1. Zn2As2O7 [C2/m], on the lattice of Zn2V2O7: PBE mean nearest-neighbour (NN) spacing 1.771 Å, mean distance d_avg of the 4 nearest atoms from the As site 1.726 Å
2. InGa2P3 [P6_3mc], with the lattice vectors of InGa2As3: PBE mean nearest-neighbour (NN) spacing 2.519 Å, mean distance d_avg of the 4 nearest atoms from the P site 2.557 Å
3. InNbO4 [Cmmm], with the lattice vectors of BiNbO4: PBEsol mean nearest-neighbour (NN) spacing 2.075 Å, mean distance d_avg of the 6 nearest atoms from the In site 2.273 Å
4. TaTiSi4 [Amm2], with the lattice vectors of ZrTiSi4: PBE mean nearest-neighbour (NN) spacing 2.558 Å, mean distance d_avg of the 10 nearest atoms from the Ta site 2.772 Å
5. SbInSe2Te, two-dimensional structure: PBEsol mean nearest-neighbour (NN) spacing 2.835 Å, geometric thickness (center to center of the outermost atoms) 6.674 Å, a-axis length 4.054 Å, mean distance d_avg of the 6 nearest atoms from the In site 2.811 Å
6. K2WAgI6 [Fm-3m], on the lattice of K2WAgBr6: PBEsol mean nearest-neighbour (NN) spacing 2.842 Å, mean distance d_avg of the 2 nearest atoms from the I site 2.642 Å
7. SnSSe, two-dimensional structure, with the lattice vectors of WSSe: PBEsol mean nearest-neighbour (NN) spacing 2.622 Å, geometric thickness (center to center of the outermost atoms) 3.849 Å, mean distance d_avg of the 6 nearest atoms from the Sn site 2.675 Å
8. Ga2AlN3 [P3m1], uniaxial strain ∥ [11-20]: +3%, transverse dimensions constant: LDA mean nearest-neighbour (NN) spacing 1.915 Å, shortest center-to-vertex distance in the Al coordination polyhedron 1.887 Å, maximum distance from Al to its first-shell neighbors 1.931 Å
9. TiReGe [P-62m], uniaxial strain ∥ [11-20]: +2%, transverse dimensions constant: r2SCAN mean nearest-neighbour (NN) spacing 2.566 Å, shortest center-to-vertex distance in the Re coordination polyhedron 2.472 Å, maximum distance from Re to its first-shell neighbors 2.603 Å
10. cubic CsPbBr3 [Pm-3m], under +4.5% shear between [110] and [001]: PBEsol mean nearest-neighbour (NN) spacing 3.172 Å, shortest center-to-vertex distance in the Cs coordination polyhedron 4.093 Å, maximum distance from Cs to its first-shell neighbors 4.225 Å
11. ordered Mg0.4Zn0.6O [Cm], under +1.5% shear between [010] and [001]: PBEsol mean nearest-neighbour (NN) spacing 1.970 Å, shortest center-to-vertex distance in the O coordination polyhedron 1.962 Å, maximum distance from O to its first-shell neighbors 1.989 Å
12. TiSSe [P-3m1], on the lattice of ZrSSe: PBE+D3(BJ) mean nearest-neighbour (NN) spacing 2.543 Å, mean distance d_avg of the 6 nearest atoms from the Ti site 2.543 Å
13. Zr2Ga [I4/mcm], with the lattice vectors of Zr2Ni: PBEsol mean nearest-neighbour (NN) spacing 2.695 Å, mean distance d_avg of the 10 nearest atoms from the Ga site 2.722 Å
14. CdZrSb2 [R3m], with the lattice vectors of CdTiSb2: PBEsol mean nearest-neighbour (NN) spacing 2.801 Å, mean distance d_avg of the 7 nearest atoms from the Zr site 3.009 Å
15. SnO, sheet, +6% biaxial strain in its plane: PBE mean nearest-neighbour (NN) spacing 2.316 Å, geometric thickness (center to center of the outermost atoms) 2.193 Å, shortest center-to-vertex distance in the O coordination polyhedron 2.316 Å, maximum distance from O to its first-shell neighbors 2.316 Å
16. Fe4C [P-43m], with the lattice vectors of Fe4N: PBE mean nearest-neighbour (NN) spacing 1.797 Å, mean distance d_avg of the 4 nearest atoms from the C site 1.797 Å
17. Ta2NbCrN4 [P3m1], under biaxial strain of -2.25% in the (11-20) plane, other dimensions fixed: PBE mean nearest-neighbour (NN) spacing 1.923 Å, shortest center-to-vertex distance in the Cr coordination polyhedron 1.834 Å, maximum distance from Cr to its first-shell neighbors 1.902 Å
18. HfVO4 [P-4m2]: PBEsol (remark: doubtful) mean nearest-neighbour (NN) spacing 1.975 Å
19. V2O5 [Cmmm], with the lattice vectors of Ta2O5: PBE mean nearest-neighbour (NN) spacing 1.903 Å, mean distance d_avg of the 6 nearest atoms from the V site 2.030 Å
20. PtSe2, two-dimensional structure, uniaxially strained in-plane by +1%, normal to a shortest lattice vector, remaining dimensions unchanged: r2SCAN mean nearest-neighbour (NN) spacing 2.514 Å, geometric thickness (center to center of the outermost atoms) 2.618 Å, shortest center-to-vertex distance in the Se coordination polyhedron 2.514 Å, maximum distance from Se to its first-shell neighbors 2.520 Å
21. SnZnSeTe, two-dimensional structure: rev-vdW-DF2 mean nearest-neighbour (NN) spacing 2.615 Å, geometric thickness (center to center of the outermost atoms) 9.231 Å, a-axis length 4.243 Å, b lattice parameter 4.647 Å, mean distance d_avg of the 3 nearest atoms from the Zn site 2.528 Å
22. HfZr2S3Se3 [P3m1], -4.5% uniaxial strain along [11-20], other dimensions held: r2SCAN+D3(BJ) mean nearest-neighbour (NN) spacing 2.567 Å, shortest center-to-vertex distance in the Zr coordination polyhedron 2.532 Å, maximum distance from Zr to its first-shell neighbors 2.698 Å
23. CdMnSe2 [P3m1], with the lattice vectors of CdZnSe2: PBEsol mean nearest-neighbour (NN) spacing 2.504 Å, mean distance d_avg of the 4 nearest atoms from the Mn site 2.489 Å
24. Co9Ag2Cu [Pm], under +3% shear between [100] and [010]: PBEsol mean nearest-neighbour (NN) spacing 2.412 Å, shortest center-to-vertex distance in the Cu coordination polyhedron 2.425 Å, maximum distance from Cu to its first-shell neighbors 2.820 Å
25. HfTaSe4, two-dimensional structure, in-plane strain: -3%, biaxial: PBE mean nearest-neighbour (NN) spacing 2.612 Å, geometric thickness (center to center of the outermost atoms) 3.349 Å, shortest center-to-vertex distance in the Hf coordination polyhedron 2.647 Å, maximum distance from Hf to its first-shell neighbors 2.649 Å
26. Ta3Nb3C2P4 [P-3m1], with the lattice vectors of Ta3Nb3C2As4: r2SCAN mean nearest-neighbour (NN) spacing 2.432 Å, mean distance d_avg of the 6 nearest atoms from the P site 2.665 Å
27. NiSe [F-43m], on the lattice of CuSe: PBEsol mean nearest-neighbour (NN) spacing 2.345 Å, mean distance d_avg of the 4 nearest atoms from the Ni site 2.345 Å
28. ordered Ge0.375Si0.625 [P3m1], under +3.6% shear between [1-100] and [11-20]: PBE mean nearest-neighbour (NN) spacing 2.396 Å, shortest center-to-vertex distance in the Ge coordination polyhedron 2.405 Å, maximum distance from Ge to its first-shell neighbors 2.451 Å
29. LaBi2O4Cl [P4/mmm], with the lattice vectors of YBi2O4Cl: PBE mean nearest-neighbour (NN) spacing 2.409 Å, mean distance d_avg of the 8 nearest atoms from the La site 2.475 Å
30. BaGeO3 [R32], on the lattice of PbGeO3: PBE mean nearest-neighbour (NN) spacing 2.047 Å, mean distance d_avg of the 3 nearest atoms from the Ba site 2.367 Å
31. ordered Sn0.5Si0.5C [P-4m2], with the lattice vectors of GeSiC2: PBE mean nearest-neighbour (NN) spacing 1.896 Å, mean distance d_avg of the 4 nearest atoms from the Sn site 2.060 Å
32. GeBiInTe4, sheet, +1% biaxial strain in its plane: PBE mean nearest-neighbour (NN) spacing 3.005 Å, geometric thickness (center to center of the outermost atoms) 10.64 Å, shortest center-to-vertex distance in the Ge coordination polyhedron 3.020 Å, maximum distance from Ge to its first-shell neighbors 3.023 Å